First-principles data

W₆Ag in C2/m by EAM (force field) → shear modulus (VRH average) 128.1 GPa, VRH-averaged elastic modulus E 327.8 GPa, Poisson's ratio (Voigt–Reuss–Hill average) 0.279, longitudinal sound velocity vl (polycrystalline) 4.887 km s⁻¹, aggregate shear-wave velocity VS 2.705 km s⁻¹, elastic Debye temperature θD 353.1 K
Li₂BaSrBi₂ in C2/m by PET-OMat-S (machine-learned potential) → shear modulus (VRH average) 18.99 GPa, VRH-averaged elastic modulus E 45.92 GPa, Poisson's ratio (Voigt–Reuss–Hill average) 0.209, longitudinal sound velocity vl (polycrystalline) 3.008 km s⁻¹, aggregate shear-wave velocity VS 1.825 km s⁻¹, elastic Debye temperature θD 189.3 K
Co₆Ni₃Cu in Amm2 by EAM (force field) → shear modulus (VRH average) 68.98 GPa, VRH-averaged elastic modulus E 182.8 GPa, Poisson's ratio (Voigt–Reuss–Hill average) 0.325, longitudinal sound velocity vl (polycrystalline) 5.484 km s⁻¹, aggregate shear-wave velocity VS 2.793 km s⁻¹, elastic Debye temperature θD 417.2 K
Ba2Sr4N3H3 in C2/m by DFT-HSE06 → shear modulus (VRH average) 22.13 GPa, VRH-averaged elastic modulus E 55.50 GPa, E_mix (ref. Ba₂NH and Sr₂NH, both P3̄m1) 4.233 meV/atom, Poisson's ratio (Voigt–Reuss–Hill average) 0.254, longitudinal sound velocity vl (polycrystalline) 3.871 km s⁻¹, aggregate shear-wave velocity VS 2.223 km s⁻¹
Y₈Al in I4/mmm by PET-OMAD-S (machine-learned potential) → shear modulus (VRH average) 25.07 GPa, VRH-averaged elastic modulus E 62.46 GPa, elastic tensor component C11 75.31 GPa, elastic tensor component C12 15.28 GPa, elastic tensor component C13 30.78 GPa, elastic tensor component C33 64.41 GPa
In4AlN5 in Cm by DFT-PBEsol → shear modulus (VRH average) 61.95 GPa, VRH-averaged elastic modulus E 162.8 GPa, Poisson's ratio (Voigt–Reuss–Hill average) 0.314, Vickers hardness (empirical model) 9.354 GPa, longitudinal sound velocity vl (polycrystalline) 5.958 km s⁻¹, aggregate shear-wave velocity VS 3.100 km s⁻¹
Ga₂Te₅ in C2/m by BEEF-vdW → shear modulus (VRH average) 8.20 GPa, VRH-averaged elastic modulus E 19.31 GPa, Poisson's ratio (Voigt–Reuss–Hill average) 0.177
Li₂MgCd₃Sc₂Te₈ in C2 by PET-OMat-S (machine-learned potential) → shear modulus (VRH average) 6.98 GPa, VRH-averaged elastic modulus E 19.34 GPa, largest normal-mode wavenumber at the simulation cell's Brillouin-zone center 280.8 cm⁻¹, E_mix (ref. LiCd₂ScTe₄ and LiMg₂ScTe₄, both I4̄2m) 0.227 meV/atom, Poisson's ratio (Voigt–Reuss–Hill average) 0.386, longitudinal sound velocity vl (polycrystalline) 2.919 km s⁻¹
K4HfTi3S8 in R-3m by PET-MAD-S 1.6 (machine-learned potential) → shear modulus (VRH average) 34.82 GPa, VRH-averaged elastic modulus E 87.50 GPa, elastic tensor component C11 113.2 GPa, elastic tensor component C12 36.12 GPa, elastic tensor component C13 32.13 GPa, elastic tensor component C33 111.7 GPa
Ta₃Nb₂Fe in Cmmm by MACE-MPA-0 (machine-learned potential) → shear modulus (VRH average) 58.37 GPa, VRH-averaged elastic modulus E 160.3 GPa, Poisson's ratio (Voigt–Reuss–Hill average) 0.373, longitudinal sound velocity vl (polycrystalline) 4.755 km s⁻¹, aggregate shear-wave velocity VS 2.141 km s⁻¹, elastic Debye temperature θD 279.3 K
Ag2Al2TeSe3 in Fmm2 by DFT-r2SCAN → shear modulus (VRH average) 17.65 GPa, VRH-averaged elastic modulus E 47.84 GPa, E_mix (ref. AgAlSe₂ and AgAlTe₂, both P4̄m2) 9.186 meV/atom, Poisson's ratio (Voigt–Reuss–Hill average) 0.355, longitudinal sound velocity vl (polycrystalline) 3.938 km s⁻¹, aggregate shear-wave velocity VS 1.865 km s⁻¹
FeCo5Al4 in P4/mmm by PET-OMat-S (machine-learned potential) → shear modulus (VRH average) 99.34 GPa, VRH-averaged elastic modulus E 250.0 GPa, elastic tensor component C11 256.4 GPa, elastic tensor component C12 129.8 GPa, elastic tensor component C13 132.2 GPa, elastic tensor component C33 251.5 GPa
Ni₃PtSi₄ in Pm by PET-OMat-S (machine-learned potential) → shear modulus (VRH average) 66.80 GPa, VRH-averaged elastic modulus E 176.8 GPa, E_mix (ref. NiSi and PtSi, both Pnma) 8.245 meV/atom, Poisson's ratio (Voigt–Reuss–Hill average) 0.324, longitudinal sound velocity vl (polycrystalline) 5.756 km s⁻¹, aggregate shear-wave velocity VS 2.938 km s⁻¹
Sc₆TeSSe in Cm by PET-MAD-S 1.6 (machine-learned potential) → shear modulus (VRH average) 39.14 GPa, VRH-averaged elastic modulus E 99.19 GPa, largest normal-mode wavenumber at the simulation cell's Brillouin-zone center 289.9 cm⁻¹, E_mix (ref. Sc₆Te₂Se and Sc₆S₂Se, both C2/m) 9.406 meV/atom, Poisson's ratio (Voigt–Reuss–Hill average) 0.267, longitudinal sound velocity vl (polycrystalline) 5.284 km s⁻¹
AlInGa₄SeS₅ in Cm by PET-MAD-S 1.6+D3(BJ) (machine-learned potential) → shear modulus (VRH average) 19.84 GPa, VRH-averaged elastic modulus E 50.18 GPa, largest normal-mode wavenumber at the simulation cell's Brillouin-zone center 435.1 cm⁻¹, E_mix (ref. In₂Ga₄SeS₅ and Al₂Ga₄SeS₅, both Cm) 0.417 meV/atom, Poisson's ratio (Voigt–Reuss–Hill average) 0.265
Be4Zn3CdS2Te6 in Fmm2 by MACE-MPA-0 (machine-learned potential) → shear modulus (VRH average) 24.24 GPa, VRH-averaged elastic modulus E 63.24 GPa, largest normal-mode wavenumber at the simulation cell's Brillouin-zone center 518.9 cm⁻¹, E_mix (ref. Be₂Cd₂STe₃ and Be₂Zn₂STe₃, both Pmm2) 7.544 meV/atom, Poisson's ratio (Voigt–Reuss–Hill average) 0.305, longitudinal sound velocity vl (polycrystalline) 4.170 km s⁻¹
La₂IrPd in P4/mmm by PET-OMAD-S (machine-learned potential) → shear modulus (VRH average) 9.54 GPa, VRH-averaged elastic modulus E 27.61 GPa, elastic tensor component C11 110.5 GPa, elastic tensor component C12 77.07 GPa, elastic tensor component C13 72.56 GPa, elastic tensor component C33 108.4 GPa
Sc₃IrO in R3̄c by SevenNet-0 (machine-learned potential) → shear modulus (VRH average) 59.39 GPa, VRH-averaged elastic modulus E 149.8 GPa, elastic tensor component C11 158.8 GPa, elastic tensor component C12 50.16 GPa, elastic tensor component C13 83.32 GPa, elastic tensor component C33 220.2 GPa
Au₈Zn₂Sn in C2/m by SevenNet-l3i5 (machine-learned potential) → shear modulus (VRH average) 4.99 GPa, VRH-averaged elastic modulus E 14.71 GPa, Poisson's ratio (Voigt–Reuss–Hill average) 0.473, longitudinal sound velocity vl (polycrystalline) 2.528 km s⁻¹, aggregate shear-wave velocity VS 0.573 km s⁻¹, elastic Debye temperature θD 74.22 K
Ir₄Co₆NiPtAl₄ in Fmmm by MACE-MPA-0 (machine-learned potential) → shear modulus (VRH average) 65.80 GPa, VRH-averaged elastic modulus E 177.3 GPa, largest normal-mode wavenumber at the simulation cell's Brillouin-zone center 306.3 cm⁻¹, E_mix (ref. Ir₂Co₃NiAl₂ and Ir₂Co₃PtAl₂, both Pmmm) 4.731 meV/atom, Poisson's ratio (Voigt–Reuss–Hill average) 0.348, longitudinal sound velocity vl (polycrystalline) 4.842 km s⁻¹
InGa₂BAs₄ in R3m by SevenNet-l3i5 (machine-learned potential) → shear modulus (VRH average) 21.34 GPa, VRH-averaged elastic modulus E 57.18 GPa, elastic tensor component C11 80.74 GPa, elastic tensor component C12 48.11 GPa, elastic tensor component C13 38.83 GPa, elastic tensor component C33 128.5 GPa
GaSI in Pmn2₁ by PET-OMat-S+D3(BJ) (machine-learned potential) → shear modulus (VRH average) 12.28 GPa, VRH-averaged elastic modulus E 29.73 GPa, Poisson's ratio (Voigt–Reuss–Hill average) 0.211
Co₃Pd₅Ni₂ in P3m1 by MACE-MPA-0 (machine-learned potential) → shear modulus (VRH average) 64.29 GPa, VRH-averaged elastic modulus E 170.9 GPa, elastic tensor component C11 268.3 GPa, elastic tensor component C12 141.3 GPa, elastic tensor component C13 98.83 GPa, elastic tensor component C33 288.9 GPa
Ba₅Au₂O₈ in I4/mmm by SevenNet-l3i5+D3(BJ) (machine-learned potential) → shear modulus (VRH average) 33.84 GPa, VRH-averaged elastic modulus E 88.98 GPa, elastic tensor component C11 123.0 GPa, elastic tensor component C12 89.70 GPa, elastic tensor component C13 37.50 GPa, elastic tensor component C33 147.2 GPa
FrZnAs in P6̄m2 by PET-MAD-S 1.6 (machine-learned potential) → shear modulus (VRH average) 19.87 GPa, VRH-averaged elastic modulus E 50.18 GPa, elastic tensor component C11 84.83 GPa, elastic tensor component C12 27.00 GPa, elastic tensor component C13 10.94 GPa, elastic tensor component C33 59.28 GPa
CuAgB₂C₈N₈ in F4̄3m by SevenNet-l3i5 (machine-learned potential) → shear modulus (VRH average) 7.71 GPa, VRH-averaged elastic modulus E 21.97 GPa, largest normal-mode wavenumber at the simulation cell's Brillouin-zone center 2347 cm⁻¹, Poisson's ratio (Voigt–Reuss–Hill average) 0.425, longitudinal sound velocity vl (polycrystalline) 5.557 km s⁻¹, aggregate shear-wave velocity VS 2.011 km s⁻¹
Cr₁₆CoNi in C2/m by MEAM (force field) → shear modulus (VRH average) 113.0 GPa, VRH-averaged elastic modulus E 282.9 GPa, largest normal-mode wavenumber at the simulation cell's Brillouin-zone center 306.7 cm⁻¹, E_mix (ref. Cr₈Co and Cr₈Ni, both I4/mmm) -6.417 meV/atom, Poisson's ratio (Voigt–Reuss–Hill average) 0.252, longitudinal sound velocity vl (polycrystalline) 6.769 km s⁻¹
ordered Cd₀.₂Hg₀.₈S in Cm by Stillinger-Weber (force field) → shear modulus (VRH average) 27.22 GPa, VRH-averaged elastic modulus E 71.91 GPa, Poisson's ratio (Voigt–Reuss–Hill average) 0.321, longitudinal sound velocity vl (polycrystalline) 3.808 km s⁻¹, aggregate shear-wave velocity VS 1.955 km s⁻¹, elastic Debye temperature θD 222.7 K
Fe₄Pt₂Pd₅Ni₅ in Cm by PET-OMat-S (machine-learned potential) → shear modulus (VRH average) 79.88 GPa, VRH-averaged elastic modulus E 201.8 GPa, Poisson's ratio (Voigt–Reuss–Hill average) 0.263
Sc₃Pt₂Ag₃ in P6̄2m by SevenNet-l3i5 (machine-learned potential) → shear modulus (VRH average) 32.43 GPa, VRH-averaged elastic modulus E 88.16 GPa, elastic tensor component C11 160.9 GPa, elastic tensor component C12 90.51 GPa, elastic tensor component C13 79.33 GPa, elastic tensor component C33 130.0 GPa
Nb₄CoIr₃Pb₄ in P4̄3m by DFT-HSE06 → shear modulus (VRH average) 65.50 GPa, VRH-averaged elastic modulus E 174.6 GPa, E_mix (ref. NbIrPb and NbCoPb, both F4̄3m) 8.437 meV/atom, Poisson's ratio (Voigt–Reuss–Hill average) 0.333, longitudinal sound velocity vl (polycrystalline) 4.517 km s⁻¹, aggregate shear-wave velocity VS 2.261 km s⁻¹
K₄Sr₃CdBi₄ in I4̄2m by PET-OMAD-S (machine-learned potential) → shear modulus (VRH average) 6.45 GPa, VRH-averaged elastic modulus E 16.74 GPa, largest normal-mode wavenumber at the simulation cell's Brillouin-zone center 146.6 cm⁻¹, E_mix (ref. KSrBi and KCdBi, both P4/nmm) 1.546 meV/atom, Poisson's ratio (Voigt–Reuss–Hill average) 0.296, longitudinal sound velocity vl (polycrystalline) 2.218 km s⁻¹